Simulation summary

Formula  Symmetry  System  Functional  Remark  Result
γ′-tetranickel nitride  -  -  rev-vdW-DF2  not checked against measurements  formation energy from the elements 0.06 eV/atom
aqueous-phase scission of the indium–phosphorus bond in In(OH)2(H2O)-PH2 (a molecular model for InP) by HBr  -  microsolvated by 3 additional H2O, c(preassociated etchant) = 1 mol/L, entering ligand first adds to the metal center  r2SCAN-D4/SMD//B3LYP-D4  this method missed its lab check; includes the metal's uptake of water; the metal may hold too few waters  Gibbs free energy of the reactant complex relative to the separated reactants at 25 °C -54.8 kJ mol⁻¹; Gibbs free energy change at 25 °C from the separated reactants to transition state 1 (In-Br bond-forming step) -35.8 kJ mol⁻¹; G(intermediate) − G(separated reactants) at 25 °C (bond intact, new non-aqua ligand on the metal) -64.4 kJ mol⁻¹; Gibbs energy of the second transition state relative to the separated reactants (In-O forms, In-P breaks and H transfer, 25 °C) 53.2 kJ/mol; Gibbs free energy of the product complex relative to the separated reactants at 25 °C -36.2 kJ mol⁻¹
net reaction RhF6(gas) + 3 HCHO(gas) → Rh(solid) + 3 CO(gas) + 6 HF(gas)  -  -  r2SCAN+rVV10//rev-vdW-DF2  this method missed its lab check, putting depositions too far uphill  reaction energy from total electronic energies -5.92 eV; ΔG_rxn (200 °C, each gas at 1 bar) -9.42 eV; ΔG_rxn (300 °C, each gas at 1 bar) -10.12 eV; ΔG_rxn (400 °C, each gas at 1 bar) -10.82 eV
a-InGaZnO (In:Ga:Zn = 3:1:1)  -  Zn atom (neighbours O at 1.88, 1.95 and 1.97 Å; H at 1.68 Å; nearest metal Zn at 2.88 Å; 1.68 Å from the defect) at an O vacancy holding one H (charge -1; as H on metal; the missing O was bonded to 3 In; nearest metals In at 1.8 Å, In at 2.0 Å, In at 2.5 Å, Zn at 2.6 Å and In at 3.6 Å)  LAK on r2SCAN geometries  such values missed their lab check; a learned potential made the glass; metals trap two of the electrons, and in HSE06 such forms are almost never as stable as charge +1  nuclear quadrupole coupling constant C_Q of ⁶⁷Zn 17.0 MHz; η (EFG) 0.43
F adatom on Pt(111)  -  F coverage 2.1 atoms/nm², lowest-energy site  r2SCAN+rVV10 on rescaled rev-vdW-DF2 geometries  the same calculation in rev-vdW-DF2 missed its lab check on pure metals  adsorption energy (F taken from gaseous HF minus ½ H2, negative if exothermic) 0.63 eV
H-terminated Si(111) with one H per top-layer Si atom  -  etch step (*Si)GeBr3 + H(g) → *Si• + GeHBr3(g) (H• breaking the last Ge-Si back bond, from the Ge side), 1.15 nm² slab cell  RPBE//r2SCAN+rVV10  r2SCAN+rVV10 missed its lab check on barriers; semilocal DFT tends to lower or remove radicals' barriers; the saddle covers only a later part of the step  transition state energy with respect to the separated reactants 0.05 eV
near-interface Ge dangling-bond defect backed by one Ge and two Si at SiO2 on relaxed Si0.25Ge0.75(001)  -  0.9 Å into the Si0.25Ge0.75 from interface 1, total charge +1, reaction: Ge-H + H in a bond of the channel → bare Ge + H2  HSE06 + transition-state theory with a kT/h prefactor  one path at one site in one model; this method missed its lab check  base-10 logarithm of the zero-point-corrected forward rate in s⁻¹ at 125 °C 0.5; base-10 logarithm of the zero-point-corrected forward rate in s⁻¹ at 400 °C 5.8; log10(k_rev/s⁻¹) with zero-point energy correction at 125 °C 8.4; log10(k_rev/s⁻¹) with zero-point energy correction at 400 °C 10.5
orthorhombic LuRuB4  Pbam  relaxed using the r2SCAN functional, c the shortest axis and b the longest  r2SCAN with spin–orbit coupling + Boltzmann transport with a constant relaxation time  the same calculation in r2SCAN missed its lab check on Hall coefficients for a constant mean free path  ordinary Hall effect (OHE) coefficient in a weak a-axis magnetic field at 295 K (negative for electrons) -4.10 ×10⁻¹⁰ m³/C; ordinary R_H at 295 K (H ∥ b, low-field limit, negative if electron-like) -4.26 ×10⁻¹⁰ m³/C; ordinary Hall resistivity per unit field ρ_H/B at 295 K for weak B along c (negative for electron-like conduction) -9.88 ×10⁻¹⁰ m³/C; orientation-averaged normal Hall coefficient at 295 K (low field, negative for n-type conduction) -6.08 ×10⁻¹⁰ m³/C
beta-gallia  -  C substituting for O (CO), three-coordinate oxygen site bonded to two tetrahedral gallium atoms, charge-neutral, carbon displaced from the site on relaxation, 1 × 10²⁰ defects per cm³, orientationally averaged  HSE06 (partly with r2SCAN force constants) + T-matrix and Boltzmann transport  the same calculation in r2SCAN missed its lab check  κ_L at 200 K 23.2 W/mK; κ_L at 400 K 10.8 W/mK; κ_L at 600 K 7.18 W/mK
bare copper(111)  -  reaction [C4H9O3P]H* + HfCp(NMe2)3 → [C4H9O3P]Hf(C5H5)(NMe2)2* + HNMe2 (HfCp(NMe2)3 = (cyclopentadienyl)tris(dimethylamido)hafnium) at a full inhibitor layer of butylphosphonic acid (bound by BuPO3H2 → PC4H10O3* + ½ H2; 5.4 per nm²), less one molecule per cell,, in-plane cell area 1.48 nm²  optB88-vdW//r2SCAN+rVV10  not checked against measurements; from a constrained structure, not a true saddle; the reference layer relaxed to a lower form  E_TS relative to the separated reactants 1.08 eV; energy barrier with respect to the adsorbed state 1.84 eV
gaseous Mo(NtBu)(NMe2)  -  name: (tert-butylimido)(dimethylamido)molybdenum  B2GP-PLYP-D3(BJ)//ωB97X-D3(BJ)  not checked against measurements; spin-contaminated  IE_v 7.00 eV; vertical electron affinity 0.62 eV; EA (adiabatic) 0.75 eV; anion vertical detachment energy 0.76 eV
an isolated pair of neutral Li and Ge atoms  -  lowest electronic state found, classical scattering by the repulsive part of the potential, by centre-of-mass energy  scalar-relativistic ωB97M-V  not checked against measurements  diffusion cross-section Q⁽¹⁾ at E = 100 eV 1.67 Å²; diffusion cross-section Q⁽¹⁾ at E = 300 eV 0.852 Å²; diffusion cross-section Q⁽¹⁾ at E = 1000 eV 0.335 Å²; diffusion cross-section Q⁽¹⁾ at E = 3000 eV 0.127 Å²